Calculated properties

* PtW4 in R-3m, #166, cell parameters taken from V4Pt: hybrid DFT (HSE06) density of electronic states g(E) within roughly 0.2 eV on either side of the Fermi level 0.609 states/eV per atom
* Al2CuTa in P4/mmm, #123, cell parameters taken from TaCuGa2: DFT-LDA density of electronic states g(E) within roughly 0.2 eV on either side of the Fermi level 0.252 states/eV per atom, Fermi velocity averaged over the Fermi surface 6.510 10⁵ m/s
* AlAsGa2P2 in P-3m1, #164, external pressure of 6 GPa: optPBE-vdW density of electronic states g(E) within roughly 0.2 eV on either side of the Fermi level 0.422 states/eV per atom
* CTaV2 in Cmcm, #63: AM05 density of electronic states g(E) within roughly 0.2 eV on either side of the Fermi level 0.444 states/eV per atom
* CGe4Sn in I-4m2, #119: r²SCAN+rVV10 density of electronic states g(E) within roughly 0.2 eV on either side of the Fermi level 0.177 states/eV per atom
* AgAlCuZn in P4mm, #99: SCAN density of electronic states g(E) within roughly 0.2 eV on either side of the Fermi level 0.174 states/eV per atom, Fermi velocity averaged over the Fermi surface 11.74 10⁵ m/s
* AsO2Sc2 in I4/mmm, #139: hybrid DFT (HSE06) density of electronic states g(E) within roughly 0.2 eV on either side of the Fermi level 0.108 states/eV per atom
* Ni2ScSi2 in I4/mmm, #139: vdW-DF2 density of electronic states g(E) within roughly 0.2 eV on either side of the Fermi level 0.731 states/eV per atom